Task: estimate the r2SCAN+rVV10 with HSE06 band edges result for monoclinic Sc₂Si₂O₇(010)/cubic GeTe(111).
Answer: valence offset (film less substrate) -4.30 eV and conduction offset (film less substrate) 1.81 eV

Task: estimate the r2SCAN+rVV10 with HSE06 band edges result for P-3m1 ZrS2(0001) on Pnma Sr2Si(001).
Answer: valence offset (film less substrate) -1.08 eV and conduction offset (film less substrate) -0.20 eV

Task: estimate the r2SCAN+rVV10 with HSE06 band edges result for Pnma SrH2(001) on C2/c Nb2O5(001).
Answer: valence offset (film less substrate) 2.13 eV and conduction offset (film less substrate) 2.23 eV

Q: What does r2SCAN+rVV10 with HSE06 band edges give for tetragonal AgGaSe₂(110)/orthorhombic GeS(100)?
A: The valence offset (film less substrate) is -0.43 eV and the conduction offset (film less substrate) is -0.73 eV.

Task: estimate the r2SCAN+rVV10 with HSE06 band edges result for layered LiNbO₂(0001)/rhombohedral La₄Ti₃O₁₂(0001).
Answer: valence offset (film less substrate) 3.69 eV and conduction offset (film less substrate) 1.56 eV

Task: estimate the r2SCAN+rVV10 result for tetragonal CuGaTe₂(110)/tetragonal CuInSe₂(110).
Answer: valence offset (film less substrate) 0.38 eV

Task: estimate the r2SCAN+rVV10 result for tetragonal InGaP₂(112) [zincblende (110)]/zinc-blende BeTe(110) (remark: not checked against measurements).
Answer: valence offset (film less substrate) -0.19 eV and conduction offset (film less substrate) -0.84 eV

Q: What does r2SCAN+rVV10 with HSE06 band edges give for rhombohedral MoS₂(0001)/cubic SrTiO₃(100)?
A: The valence offset (film less substrate) is 1.16 eV and the conduction offset (film less substrate) is -0.77 eV.

Q: What does r2SCAN+rVV10 with HSE06 band edges give for wurtz-kesterite Ag₂ZnSiS₄(010)/orthorhombic Cu₂CdGeS₄(010)?
A: The valence offset (film less substrate) is -0.44 eV and the conduction offset (film less substrate) is 0.84 eV.

Q: What does r2SCAN+rVV10 give for cubic AlAs(110)/tetragonal ZnSnAs₂(110) (remark: not checked against measurements)?
A: The valence offset (film less substrate) is -0.71 eV and the conduction offset (film less substrate) is 0.68 eV.

Q: What does r2SCAN+rVV10 with HSE06 band edges give for Pnnm InS(100) on Pm-3m LaAlO3(110)?
A: The valence offset (film less substrate) is 0.41 eV and the conduction offset (film less substrate) is -2.57 eV.

Q: What does r2SCAN+rVV10 with HSE06 band edges give for hexagonal WSe₂(0001)/α-SnWO₄(010)?
A: The valence offset (film less substrate) is 0.38 eV and the conduction offset (film less substrate) is 0.02 eV.

Task: estimate the r2SCAN+rVV10 with HSE06 band edges result for cubic In₂O₃(100)/tetragonal Rb₂CaH₄(001).
Answer: valence offset (film less substrate) -0.80 eV and conduction offset (film less substrate) -2.62 eV

Q: What does r2SCAN+rVV10 give for tetragonal AlInP₂(100) [zincblende (110)]/cubic CdS(110) (remark: not checked against measurements)?
A: The valence offset (film less substrate) is 0.72 eV and the conduction offset (film less substrate) is 1.01 eV.

Task: estimate the r2SCAN+rVV10 with HSE06 band edges result for Fm-3m PbTe(100) on I4/mmm Li2CN2(101).
Answer: valence offset (film less substrate) 1.17 eV

Q: What does r2SCAN+rVV10 with HSE06 band edges give for vacancy-ordered double perovskite Cs₂ZrCl₆(100)/tetragonal Sr₄P₂O(001)?
A: The valence offset (film less substrate) is -3.52 eV and the conduction offset (film less substrate) is -0.50 eV.

Q: What does r2SCAN+rVV10 give for chalcopyrite AgAlTe₂(110)/chalcopyrite AgGaTe₂(110) (remark: not checked against measurements)?
A: The valence offset (film less substrate) is -0.25 eV and the conduction offset (film less substrate) is 0.71 eV.

Task: estimate the r2SCAN+rVV10 with HSE06 band edges result for rhombohedral RbHoSe₂(0001)/hexagonal WSe₂(0001) (remark: 4f levels left out).
Answer: valence offset (film less substrate) 1.05 eV and conduction offset (film less substrate) 2.20 eV

Q: What does r2SCAN+rVV10 with HSE06 band edges give for cubic AlAs(110)/orthorhombic Rb₂PtS₂(011)?
A: The valence offset (film less substrate) is -1.03 eV and the conduction offset (film less substrate) is -1.46 eV.

Task: estimate the r2SCAN+rVV10 with HSE06 band edges result for cubic PbSe(100)/hexagonal LiO(10-12).
Answer: valence offset (film less substrate) 2.13 eV

Task: estimate the r2SCAN+rVV10 result for tetragonal CuInSe₂(101)/tetragonal AgAlSe₂(101) (remark: not checked against measurements).
Answer: valence offset (film less substrate) 0.90 eV and conduction offset (film less substrate) -0.86 eV

Q: What does r2SCAN+rVV10 with HSE06 band edges give for cubic Si(100)/orthorhombic Sr₂Ta₂O₇(010)?
A: The valence offset (film less substrate) is 3.70 eV and the conduction offset (film less substrate) is 0.45 eV.

Q: What does r2SCAN+rVV10 with HSE06 band edges give for cubic AgSbF₆(110)/palmierite-type Ba₃V₂O₈(01-12)?
A: The valence offset (film less substrate) is -0.65 eV and the conduction offset (film less substrate) is -2.66 eV.

Q: What does HSE06 give for F-43m InAs(110) on F-43m CdSe(110)?
A: The valence offset (film less substrate) is 0.85 eV.

Task: estimate the r2SCAN+rVV10 with HSE06 band edges result for P42/nmc ZrO2(101) on I41/amd TaBO4(100).
Answer: valence offset (film less substrate) -0.41 eV and conduction offset (film less substrate) -0.01 eV

Q: What does r2SCAN+rVV10 with HSE06 band edges give for rhombohedral ZnTiO₃(10-14)/cubic CdS(110)?
A: The valence offset (film less substrate) is -1.48 eV and the conduction offset (film less substrate) is 1.17 eV.

Q: What does r2SCAN+rVV10 with HSE06 band edges give for hexagonal Al₅C₃N(0001)/orthorhombic GeS(100)?
A: The valence offset (film less substrate) is -0.04 eV and the conduction offset (film less substrate) is 0.58 eV.

Task: estimate the HSE06 result for chalcopyrite MgGeP₂(110)/tetragonal AgGaSe₂(110) (remark: not checked against measurements).
Answer: valence offset (film less substrate) -0.13 eV and conduction offset (film less substrate) 0.56 eV

Task: estimate the r2SCAN+rVV10 with dielectric-dependent hybrid r2SCAN band edges result for F-43m InAs(110) on P-4m2 InGaSb2(100) [zincblende (110)], fit 3 (remark: this method missed its lab check).
Answer: valence offset (film less substrate) -0.69 eV and conduction offset (film less substrate) -0.46 eV

Q: What does r2SCAN+rVV10 with dielectric-dependent hybrid r2SCAN band edges give for tetragonal ZnGeAs₂(100)/tetragonal Si₃Ge(110) [diamond structure (100)], fit 2 (remark: not checked against measurements)?
A: The valence offset (film less substrate) is 0.28 eV and the conduction offset (film less substrate) is 0.45 eV.

Q: What does r2SCAN+rVV10 with HSE06 band edges give for R-3m Ba2PCl(0001) on P2/c InTaO4(010)?
A: The valence offset (film less substrate) is 3.54 eV and the conduction offset (film less substrate) is 0.00 eV.

Task: estimate the r2SCAN+rVV10 with HSE06 band edges result for tetragonal CdZnTe₂(100) [zincblende (110)]/hexagonal InGaO₃(10-12).
Answer: valence offset (film less substrate) 3.02 eV and conduction offset (film less substrate) 1.25 eV